Calculations on GeSn8C (R3m) with MS-PBEl yield a calculated band gap E_g of 0.00 eV.

Calculations on NbIr2Al5 (I4/mmm) with DFT-PBEsol yield an enthalpy of formation of -0.64 eV/atom.

Calculations on SbSe (Imm2) (-3% biaxial strain parallel to (010)) with r2SCAN+D3(BJ) yield a longest Sb–neighbour distance in the first coordination sphere of 2.988 Å and an out-of-plane strain ε_⊥ for the (010) orientation of 0.659 %.

With MS2, we obtain for Ir5CoNi2 (I4/mmm) an electronic DOS in a window of about ±0.2 eV centered on the Fermi energy of 1.163 states/eV per atom, a degree of spin polarisation around E_F of 17.66 % and a largest on-site spin moment of 1.736 μB.